Simulation summary

According to r²SCAN, a (010)-oriented surface of PtSiSb in Pbca has a specific surface energy of 1.30 J/m^2.
According to r²SCAN, a (001)-oriented surface of HfAl2 in I41/amd has a specific surface energy of 1.73 J/m^2.
According to r2SCAN+D4, a (0001)-oriented surface of Zr2GeTe2 in P-3c1 has a specific surface energy of 0.12 J/m^2.
According to r²SCAN, the (101) surface of kyanite-type Al2GeO5 in P-1 has a specific surface energy of 1.47 J/m^2.
At the r²SCAN level, a (102)-oriented surface of CdIn3GeN5 in P21 shows a specific surface energy of 1.48 J/m^2.
At the r²SCAN level, a (111)-oriented surface of eta-W6Fe6C shows a specific surface energy of 3.19 J/m^2.
According to r²SCAN, a (10-10)-oriented surface of Y3ZrTiSn3 in P-6c2 has a specific surface energy of 1.19 J/m^2.
According to r2SCAN+U+rVV10, a (211)-oriented surface of CaCu2O4 in I41/a (remark: may be polar) has a specific surface energy of 1.61 J/m^2.
According to GGA-PBEsol, the (010) surface of YRu5Al7 in Imm2 has a specific surface energy of 1.99 J/m^2.
According to r²SCAN, a (010)-oriented surface of NbSbO5 in Cc has a specific surface energy of 1.22 J/m^2.
At the r²SCAN level, the (010) surface of Mn3Co2Te in Cmcm shows a specific surface energy of 0.40 J/m^2.
At the r²SCAN level, the (10-10) surface of Li2Ca11Mg21Ga2O36 in P3m1 (remark: may be polar) shows a specific surface energy of 1.92 J/m^2.
According to r²SCAN, the (010) surface of LiHf2ZrRu2Ir3Al2Si in Imm2 (remark: may be polar) has a specific surface energy of 1.98 J/m^2.
At the r²SCAN level, a (10-1)-oriented surface of CaLa2Y2W2O12 in C2/m shows a specific surface energy of 1.14 J/m^2.
At the r²SCAN level, a (001)-oriented surface of ScIn2GaO6 in Pna21 (remark: may be polar) shows a specific surface energy of 1.52 J/m^2.
At the r2SCAN+rVV10 level, a (310)-oriented surface of OsIr2 in Cmcm shows a specific surface energy of 3.39 J/m^2.